- Y3TiO6 in Cm: MACE-MPA-0 (machine-learned potential) Voigt–Reuss–Hill shear modulus 55.67 GPa, E_VRH 145.7 GPa
- orthorhombic CO₂ (carbon dioxide) in Pna2₁: HSE06@PBE calculated smallest direct gap 10.35 eV